First-principles data

Formula  Space group  System  Method  Remark  Surface energy [J m-2]
C1 Ta1 W1 (11-20) surface  P3m1, #156  thickness t = 7.7 Å  DFT (LDA)  doubtful: it includes the strain energy of another functional's geometry  3.9
Al1 As1 Ga1 P1 (010) surface  Pmc21, #26  thickness t = 20.4 Å  PET-MAD-S 1.6 (machine-learned potential)  -  0.7
InAg3  I4/mmm  (100) surface, 6.3 Å film  PET-OMat-S (machine-learned potential)  -  0.8
C3 Hf1 Nb1 Ta1 (100) surface  Imm2, #44  thickness t = 9.5 Å  r2SCAN+SOC  doubtful: it includes the strain energy of another functional's geometry  3.5